Calculated properties

Q: What does HISS give for the tetragonal Ba2TaO4(001) surface (No. 139) (13.3 Å film)?
A: The density of states within about 0.2 eV of the Fermi level is 0.251 states/eV per atom.

Task: estimate the r²SCAN result for a (010)-oriented film of Hf2Co2Zn (about 10 Å thick (on the ordered crystal's own axes), with Fe for the outermost Co).
Answer: density of states within about 0.2 eV of the Fermi level 0.669 states/eV per atom, spin polarisation near the Fermi level 18.07 % and largest spin moment on one atom 2.871 μB

Q: What does HSE06 give for the tetragonal LaNiCuSi2(100) surface (No. 119) (4.1 Å film) (remark: doubtful)?
A: The density of states within about 0.2 eV of the Fermi level is 0.481 states/eV per atom.

Q: What does HSE06 give for the hexagonal trinickel nitride(11-20) surface (6.8 Å film)?
A: The density of states within about 0.2 eV of the Fermi level is 0.347 states/eV per atom.

Q: What does r²SCAN give for the tetragonal Sn4BiTe5(110) surface (No. 87) (21.1 Å film) (remark: doubtful)?
A: The density of states within about 0.2 eV of the Fermi level is 0.429 states/eV per atom.

Q: What does PBEsol give for the (100) surface of USbTe (P4/nmm) (6.4 Å film)?
A: The density of states within about 0.2 eV of the Fermi level is 2.375 states/eV per atom, the spin polarisation near the Fermi level is 98.62 % and the largest spin moment on one atom is 2.305 μB.

Task: estimate the HSE06 result for a sheet of MnNb2S6 (C2/m) (1 layer) (remark: not the ground state).
Answer: density of states within about 0.2 eV of the Fermi level 0.185 states/eV per atom, spin polarisation near the Fermi level -80.37 % and largest spin moment on one atom 3.516 μB

Q: What does BLYP give for tetragonal Sc5IrZn4 (No. 123)?
A: The density of states within about 0.2 eV of the Fermi level is 0.840 states/eV per atom.

Q: What does PBEsol give for the (311) surface of cubic Cu3Si (tricopper silicide) (No. 221) (9.7 Å film) (remark: doubtful)?
A: The density of states within about 0.2 eV of the Fermi level is 0.345 states/eV per atom.

Q: What does r2SCAN+rVV10 give for tetragonal AuAl8 (No. 139)?
A: The density of states within about 0.2 eV of the Fermi level is 0.306 states/eV per atom.

Task: estimate the TM result for the D0a TiCu3(100) surface (8.5 Å film).
Answer: density of states within about 0.2 eV of the Fermi level 0.786 states/eV per atom

Q: What does r2SCAN+SOC give for the monoclinic AuCu2In4(100) surface (No. 12) (10.7 Å film) (remark: doubtful)?
A: The density of states within about 0.2 eV of the Fermi level is 0.419 states/eV per atom.

Task: estimate the HSE06 result for a (001)-oriented film of BaIrAs2 (about 11 Å thick (on the ordered crystal's own axes), with Ni for the outermost Ir).
Answer: density of states within about 0.2 eV of the Fermi level 0.443 states/eV per atom

Q: What does PBEsol give for the cubic MnRhNiGa(110) surface (No. 216) (6.2 Å film)?
A: The density of states within about 0.2 eV of the Fermi level is 0.733 states/eV per atom, the spin polarisation near the Fermi level is -6.85 % and the largest spin moment on one atom is 3.809 μB.

Q: What does SOGGA give for the (010) surface of La2ZnRhO6 (P21/c) (11.3 Å film)?
A: The density of states within about 0.2 eV of the Fermi level is 0.493 states/eV per atom, the spin polarisation near the Fermi level is -70.10 % and the largest spin moment on one atom is 0.581 μB.

Task: estimate the r²SCAN result for the rhombohedral AgCu(11-20) surface (No. 166) (8.3 Å film) (remark: doubtful).
Answer: density of states within about 0.2 eV of the Fermi level 0.302 states/eV per atom

Task: estimate the r²SCAN result for Fe2CoNi3 (P-3m1).
Answer: density of states within about 0.2 eV of the Fermi level 0.922 states/eV per atom, spin polarisation near the Fermi level -70.70 % and largest spin moment on one atom 2.881 μB

Task: estimate the HSE06 result for cubic MgScCuZn (No. 216).
Answer: density of states within about 0.2 eV of the Fermi level 0.424 states/eV per atom and mean Fermi velocity 6.424 10⁵ m/s

Task: estimate the r²SCAN result for the rhombohedral AlNbC2(11-20) surface (No. 166) (7.8 Å film) (remark: doubtful).
Answer: density of states within about 0.2 eV of the Fermi level 0.305 states/eV per atom

Task: estimate the r²SCAN result for the (100) surface of HfTaAu (P4/nmm) (8.6 Å film).
Answer: density of states within about 0.2 eV of the Fermi level 0.780 states/eV per atom

Q: What does rev-vdW-DF2 give for the hexagonal Hf2CSb(11-20) surface (No. 194) (5.1 Å film)?
A: The density of states within about 0.2 eV of the Fermi level is 0.582 states/eV per atom.

Task: estimate the r²SCAN result for the monoclinic Al2Cu(010) surface (No. 11) (8.4 Å film) (remark: doubtful).
Answer: density of states within about 0.2 eV of the Fermi level 0.264 states/eV per atom

Task: estimate the HSE06 result for the rhombohedral Ba2Au3(10-11) surface (No. 166) (12.2 Å film).
Answer: density of states within about 0.2 eV of the Fermi level 0.522 states/eV per atom

Task: estimate the PBEsol result for the trigonal Ta3MoGa2C2(11-20) surface (No. 156) (6.2 Å film).
Answer: density of states within about 0.2 eV of the Fermi level 0.614 states/eV per atom